Calculated properties

1. Mg3ZrO5 [C2/m]: r²SCAN+rVV10 energy of formation -3.24 eV/atom
2. YB₃O₆ [I4̄2d]: r²SCAN+rVV10 energy of formation -2.99 eV/atom
3. Ca₂CoO₄ [P2₁/c]: hybrid DFT (HSE06) energy of formation -2.15 eV/atom
4. Sn₄SbSe₇ [Cm]: rev-vdW-DF2 energy of formation -0.35 eV/atom